Calculated properties

At the r²SCAN level, Ti<sub>3</sub>InN (010) (Cmmm, no. 65) (outermost layer half a layer of In, subsurface 2 Ti) shows a surface energy of 1.70 J/m^2.
According to r²SCAN+U, Na<sub>2</sub>CoGeO<sub>4</sub> (010) (Pc, no. 7) (outermost layer O, subsurface NaCo, O and O) has a surface energy of 0.70 J/m^2.
According to r²SCAN+U, sarcopside-type Ni<sub>3</sub>(PO<sub>4</sub>)<sub>2</sub> (101) (P2<sub>1</sub>/c, no. 14) (outermost layer 2 O, subsurface P) has a surface energy of 0.78 J/m^2.
According to r²SCAN+U, AlVO<sub>3</sub> (001) (P-1, no. 2) (outermost layer V, subsurface 3 O) has a surface energy of 1.74 J/m^2.
According to r²SCAN, beta-Lu<sub>2</sub>Si<sub>2</sub>O<sub>7</sub> (110) (outermost layer 2 O, subsurface Lu) has a surface energy of 1.19 J/m^2.
At the r²SCAN level, SiO<sub>2</sub> (010) (C2/m, no. 12) (outermost layer O, subsurface 2 Si) shows a surface energy of 0.65 J/m^2. In the lab, SiO2 (amorphous, fused silica) shows a mean surface energy of 0.3 J/m² (approximate, solid-vapour).
According to r²SCAN, the (101) surface of BiTaO4 (Pnna) (ending in Bi over O) has a surface energy of 0.91 J/m^2.
According to r²SCAN, the (100) surface of YCuAgIn (F-43m) (ending in half a plane of CuAg over YIn) has a surface energy of 1.31 J/m^2.
According to r²SCAN+rVV10, the (010) surface of Tl4Nb2S11 (P-1) (ending in S over Tl, S, S, S, Nb and S) has a surface energy of 0.29 J/m^2.
At the r²SCAN level, Bi<sub>2</sub>FeSbO<sub>8</sub> (110) (Cmmm, no. 65) (outermost layer half a layer of Bi, subsurface 2 O) shows a surface energy of 0.59 J/m^2.
According to r²SCAN, B32 NaIn (100) (outermost layer NaIn, subsurface NaIn) has a surface energy of 0.53 J/m^2.
According to r²SCAN, the (100) surface of Zr2O(AsO4)2 (C2/m) (ending in ZrO3 over O) has a surface energy of 0.53 J/m^2.